Computed values

TaN [P-6m2], dissolved Ga, rich limits set by the pure elements or spontaneous vacancies, ignoring other compounds
functional: r2SCAN
remark: this method missed its lab check; may not be converged with the cell's size; this route is in doubt
equilibrium activation energy for diffusion by the N vacancy mechanism, relative to its most stable site (Ta-rich limit): 7.58 eV
Q (V_N mechanism, equilibrium, N-rich, from the most stable site): 15.54 eV